Calculated properties

According to rev-vdW-DF2//r2SCAN+rVV10, HfI4 adsorbed on a full inhibitor layer of acetylacetone (enol) (bound by Hacac + NH2* → C5H7O2* + NH3; 3.4 per nm²) on amorphous Si3N4 with 4.3 NH2 and 4.3 NH per nm² (1.16 nm² cell) (remark: not checked against measurements; one patch of a glass that a learned potential made; the slab has a lower form) has an E_ads of the molecule (negative = bound) of -1.36 eV.
At the ωB97M-V/SMD//B3LYP-D4 level, the intermediate in the aqueous cleavage of the Si-Si bond of Si(SiH3)F2-SiH3 (a cluster model of silicon) by HF (2 further explicit waters, etchant at 1 mol/L, associative path; at this point: adduct) shows a Si–Si(leaving group) Wiberg bond index of 0.93, a partial charge on the central Si from IAO population analysis of 1.19 e and an IAO charge on the leaving Si of 0.33 e.
At the one-shot HSE06 on r2SCAN+rVV10 orbitals and geometries level, an unsupported (100) nanosheet comprising 6 cationic layers of antipolar Pbca-ZrO2 (indexed with a = 10.1 Å, b = 5.3 Å, c = 5.1 Å, clean slab biaxially strained by -1.5%) (remark: not checked against measurements) shows a surface energy (mean of both faces, relative to the equally strained crystal) of 1.84 J/m^2, an energy relative to the unstrained bulk monoclinic (P21/c) phase of 566.3 meV per cation and an energy of the equally strained parent crystal relative to the unstrained bulk monoclinic (P21/c) phase of 70.3 meV per cation.
At the RPBE//r2SCAN+rVV10 level, the etch step (*O)SiF3 + HF(g) → *OH + SiF4(g) (HF breaking the last Si-O back bond, with a neighbouring group of the surface as the proton's relay; once the site has reacted with 1 HF) on α-quartz SiO2(0001) with 9.7 geminal silanols per nm² (1.44 nm² cell) (remark: r2SCAN+rVV10 missed its lab check on barriers; a higher saddle may lie on the way) shows a reaction barrier with respect to the adsorbed reactant of 1.33 eV, an apparent activation barrier relative to the separated reactants of 1.06 eV and an activation energy of the reverse reaction, measured from the adsorbed products of 1.84 eV.
According to r2SCAN+rVV10//rev-vdW-DF2, the CH3NCH adsorbate on the Co/Si-terminated CoSi(100) facet (remark: the same calculation in rev-vdW-DF2 missed its lab check; the slab's lower magnetic state isn't used) has a formation energy relative to CH4(g), NH3(g) and H2(g) of 2.03 eV.
According to DFT (r2SCAN), an isolated 0.95 nm thick (111) slab of Au in #225 (4 monolayers) has a N(EF) of 0.288 states/(eV atom).
At the detailed balance with unit sticking on r2SCAN+rVV10//rev-vdW-DF2 level, CH3C(CH2)NH2 on Si-terminated NiSi2(111) (remark: the same calculation in rev-vdW-DF2 missed its lab check on binding energies) shows a log10 k_des (s⁻¹) at 200 °C of 3.7, a log10 k_des (s⁻¹) at 300 °C of 6.0 and a log10 k_des (s⁻¹) at 400 °C of 7.6.
According to LAK, Ni3 Si5 Y2 in #72 (r²SCAN meta-GGA geometry, axes labelled b, a, c from longest to shortest) has a specific Sharvin conductance, (111) plane of 0.335 ×10¹⁵ S/m².
At the HISS + transition-state theory with a kT/h prefactor level, O vacancy near the amorphous Al2O3/amorphous In3GaZn2O8 interface (2.1 Å into the amorphous Al2O3 from interface 2, total charge +1, reaction: H in the O vacancy → the vacancy + H on a nearby anion) (remark: one path at one site in one model; not checked against measurements) shows a log₁₀ of the forward reaction rate (s⁻¹) including zero-point energy at 125 °C of -26.6 and a log₁₀ of the forward reaction rate (s⁻¹) including zero-point energy at 400 °C of -10.3.
At the ωB97M-V/C-PCM//B3LYP-D4 level, aqueous Si-Si bond oxidation by H2O2 with added HF in the SiH2(SiH3)-SiH3 cluster used to model silicon (3 extra explicit H2O, preassociated etchant at 1 mol/L, concerted oxidation) (remark: this method missed its lab check) shows a G(reactant complex) − G(separated reactants) at 25 °C of 35.5 kJ/mol, a Gibbs energy of the transition state relative to the separated reactants (2 Si-O bonds form, Si-Si breaks, O-O breaks and 2 H transfers, 25 °C) of 136.3 kJ/mol and a ΔG of the product complex vs. separated reactants (25 °C) of -465.9 kJ/mol.
According to HSE06 on r2SCAN geometries, an extra Zn atom in amorphous SiOₓ with x = 1.5 (total charge 0, sample mean over the set of cells) (remark: not checked against measurements; the glass is a bond-switching model) has an effective migration barrier over 10 Å, measured from the lowest site of 1.39 eV.
At the RPBE + harmonic transition-state theory on rescaled r2SCAN geometries and vibrations level, N migration by the interstitial mechanism in NiAl in Pm-3m (under 1 bar of N2, as if the solution stayed dilute and no compound formed) (remark: not checked against measurements) shows a log₁₀[Φ/(atoms m⁻¹ s⁻¹)] at 100 °C of -11.6, a log₁₀[Φ/(atoms m⁻¹ s⁻¹)] at 400 °C of 1.6 and a log₁₀[Φ/(atoms m⁻¹ s⁻¹)] at 800 °C of 7.8.
At the DFT (r2SCAN) level, a Ga atom (bonded to 4 O; 2.80 Å from the defect) at an O vacancy holding one H (charge +1; as H on metal; the missing O was bonded to 1 In, 1 Ga and 1 Zn; nearest metals Ga at 1.7 Å, Zn at 2.0 Å, In at 2.3 Å, Ga at 2.8 Å and Ga at 3.3 Å) in amorphous InGaZnO4 of low density (5.53 g/cm³) (remark: such values missed their lab check; a learned potential made the glass; includes a lasting rearrangement of the glass) shows a gallium-71 quadrupolar coupling C_Q of 16.3 MHz and a quadrupolar asymmetry of 0.46.
According to DFT (r2SCAN), aluminum substituted for silicon at the (112)[1-10] symmetrical tilt grain boundary in C11b-structured MoSi2 (solute coverage of one atom per 0.82 nm²) (remark: not checked against measurements) has a solute segregation energy to the energetically preferred site from a substitutional site in bulk MoSi2 (negative if bound) of -0.10 eV.
At the transition-state theory on rev-vdW-DF2//r2SCAN+rVV10 level, the reaction [C5H7O2]* + AlMe2(OiPr) → Me* + [C5H7O2]AlMe(OiPr)* (AlMe2(OiPr) = isopropoxodimethylaluminium) at a full inhibitor layer of acetylacetone (enol) (bound by Hacac → C5H7O2* + ½ H2; 2.7 per nm²) on bare W(110) surface (1.48 nm² periodic slab, gas held at 10 Pa) (remark: not checked against measurements; from a constrained structure, not a true saddle; with estimated vibrations) shows an activation energy of the reaction from the adsorbed state, from the local Arrhenius slope at 250 °C of 0.90 eV, a log10 of the rate constant from the adsorbed state in s⁻¹ at 250 °C of 2.0, a log10(k_−1/s⁻¹) for the reverse step at 250 °C of 4.6 and a log10 of the site-normalised forward rate (s⁻¹) at 250 °C, reverse step neglected of -7.5.
According to CCSD(T)//ωB97X-D3(BJ), the gas-phase dissociative electron attachment e⁻ + Ir(allyl)(CO) → Ir(allyl)⁻ + CO (remark: not checked against measurements) has a 0 K thermochemical threshold energy of 1.65 eV.